{"formula": "Al6Sb5As", "sg": "Pm", "xc": "DFT (LDA)", "mean electron effective mass [electron masses]": 0.13}